Simulation summary

Task: estimate the ωB97M-V//ωB97X-D3(BJ) result for the gas-phase dissociation YH(tBu)2⁻ (rearranged) → Y(tBu)2⁻ (rearranged) + H (remark: not checked against measurements).
Answer: fragmentation energy at 0 K 2.82 eV

Task: estimate the ωB97M-V//ωB97X-D3(BJ) result for the gas-phase dissociation Ti(NHMe)(NMe2)3⁺ → Ti(NMe2)3 + NHMe⁺ (rearranged) (remark: not checked against measurements).
Answer: fragmentation energy at 0 K 2.58 eV

Q: What does ωB97M-V//ωB97X-D3(BJ) give for the gas-phase dissociation PdCpH⁻ → PdH + Cp⁻ (remark: not checked against measurements)?
A: The fragmentation energy at 0 K is 1.70 eV.

Task: estimate the ωB97M-V//ωB97X-D3(BJ) result for the gas-phase dissociation ScPhCl2⁻ (rearranged) → ScCl2⁻ + Ph (remark: not checked against measurements).
Answer: fragmentation energy at 0 K 3.40 eV